We ran rev-vdW-DF2//r2SCAN+rVV10 on the reaction Hf* + 4 F* + HCl(g) → HfF3Cl(g) + HF(g) at the added Hf atom (originally bonded to 6 F) on HfF4(100) with one added HfF4 unit (surface unit cell of 1.52 nm²) (remark: r2SCAN+rVV10 missed its lab check on which materials etch) and found that its net reaction energy per atom removed is 1.59 eV. When an O atom (of a hydroxyl; neighbours Zn at 2.00 Å (which has 4 O), Zn at 2.12 Å (5 O), Zn at 2.19 Å (5 O); H at 0.990 Å; 0.99 Å from the defect) at interstitial H (charge +1; as a hydroxyl; nearest metals Zn at 2.4 Å, Zn at 2.5 Å, Zn at 2.6 Å, Zn at 2.8 Å and Zn at 2.9 Å) in amorphous In-Ga-Zn oxide (In:Ga:Zn = 1:3:6) (1 eV broadening, energy scale calibrated to ZnO's measured peak) is calculated with LAK with a full core hole on r2SCAN geometries (remark: such values missed their lab check; a learned potential made the glass; includes a lasting rearrangement of the glass), the O K-edge absorption onset at a cross section of 0.25 Mb is 533.52 eV, the center of mass of the O K-edge XAS spectrum between 528 and 548 eV is 539.24 eV, the 1st peak energy in O K-XANES (of 2 peaks) is 535.3 eV and the energy of the 2nd of 2 peaks in the O K-edge XANES is 537.6 eV. When MoCl5 adsorbed on a full inhibitor layer of benzotriazole (bound by benzotriazole + OH* → C6H4N3* + H2O; 2.1 per nm²), less one molecule per cell, on a-SiO2 slab with 4.1 surface OH per nm² (surface cell area 1.45 nm², p = 10 Pa) is calculated with transition-state theory on r2SCAN+rVV10 (remark: not checked against measurements; one patch of a glass that a learned potential made; the reference layer relaxed to a lower form; the slab has a lower form; with estimated vibrations), the log10(equilibrium coverage) of the molecularly adsorbed species at 400 °C, as a fraction of sites and with reactions neglected is -6.4. We ran LAK on r2SCAN geometries on an O atom (neighbours Ga at 1.81 Å (which has 4 O), Ga at 1.82 Å (4 O), Zn at 2.00 Å (4 O); 2.37 Å from the defect) at an O vacancy (charge +2; the missing O was bonded to 1 In, 1 Ga and 1 Zn; nearest metals Zn at 2.0 Å, In at 2.3 Å, Ga at 2.5 Å, Zn at 3.1 Å and In at 3.3 Å) in amorphous InGaZnO4 quenched at 270 K/ps (remark: such values missed their lab check; a learned potential made the glass) and found that its electric quadrupole coupling constant C_Q of the O-17 nucleus is 4.79 MHz and its asymmetry parameter of the nuclear quadrupole interaction is 0.53. We ran rev-vdW-DF2 on cleavage of CH3CH* into CH3* and CH* on PtSi(011) terminated by Si (axis convention b < a < c) and found that its breaking C–C bond length in the transition state is 2.07 Å, its modulus of the imaginary harmonic frequency of the transition structure on a rigid slab is 487 cm⁻¹, its net Bader charge of the adsorbate at the transition state is -1.10 e and its zero-point energy correction to the forward activation energy is -0.11 eV. We ran r2SCAN+rVV10 on the reaction Si-N + HBr → Si-Br + H-N of one molecule with one Si-N bond in Si2N2O with an amorphous structure (single site selected for low ETS, d(Si–N) = 1.73 Å, attacked Si bonded to 1 O + 3 N, leaving N to 3 Si, ∠Si–N–Si = 93° and 156° from this bond) (remark: not checked against measurements; a learned potential made the glass) and found that its E(pre-reaction complex) − E(empty glass) − E(free molecule) is 0.62 eV. When the gas-phase reaction CH3CHCCCH2 → CH3CCCCH + H2 is calculated with r2SCAN-D4//PBE0-D3(BJ) (remark: the same calculation in ωB97M-V missed its lab check on main-group barriers), the ΔH‡(298 K), single step is 322.1 kJ/mol. When the reaction AlH2* + F* → Al vacancy + AlH2F(g) at a top Al atom (originally bonded to 2 O and 2 F) on amorphous Al2O3 with 7.2×10¹⁴ F atoms/cm² (surface unit cell of 1.11 nm²) is calculated with HSE06-D3(BJ)//r2SCAN+rVV10 (remark: not checked against measurements; a state may be metastable; one patch of a glass that a learned potential made; the surface is metastable, as it has a lower form), the etch product desorption energy is 2.75 eV. We ran harmonic transition-state theory on rev-vdW-DF2 on the reaction Al(CH3CH(CH2)CH3)2(dmap)* → Al(CH3CH(CH2)CH3)2* + dmap* on Al/Ni-terminated NiAl(110) (dmap: 1-dimethylamino-2-propoxide) (remark: this method missed its lab check on barriers; only an estimate, as no saddle converged) and found that its log10(kf/s⁻¹) at 200 °C is 4.5, its log10(kf/s⁻¹) at 300 °C is 6.1, its log10(kf/s⁻¹) at 400 °C is 7.2, its log10 kb (s⁻¹ per site, unit coverages) at 300 °C is 8.1 and its log10 of the reaction probability per gas-surface collision at 300 °C is 0.0. We ran rev-vdW-DF2 on an AbA BcB-stacked MoSe2 bilayer at 0° twist (stacking read from the bottom up, capitals denote anions, perpendicular displacement field D/ε0, positive from bottom to top, ions clamped, steps taken as upper minus lower vacuum with the bare field's potential drop subtracted) (remark: not checked against measurements) and found that its Δφ (D/ε0 = 2 V/nm) is 2220.9 mV. When atomic bromine adsorbed as a layer on Mo(321) (1.11 nm² surface supercell) is calculated with rev-vdW-DF2, the work function at a coverage of 8.1 per nm² is 4.96 eV, the average Bader charge per adsorbate at a coverage of 8.1 nm⁻² is -0.47 e, the work function at a coverage of 9.0 per nm² is 4.85 eV, the average Bader charge per adsorbate at a coverage of 9.0 nm⁻² is -0.45 e, the work function at a coverage of 10.8 per nm² is 4.79 eV and the average Bader charge per adsorbate at a coverage of 10.8 nm⁻² is -0.43 e. When Nb on Si's site in diamond cubic Si (Fd-3m) (charge -1, spin 1, about Td symmetry, nucleus: Si with 4 Si at 2.34 to 2.36 Å, 3.89 Å from the atom with the most spin, mean of 12 alike) is calculated with r2SCAN on HSE06 geometries (remark: the isotropic part lacks core polarization), the ²⁹Si a_iso is -24.7 MHz and the axial component b of the ²⁹Si hyperfine tensor (A∥ = a + 2b) is -0.76 MHz.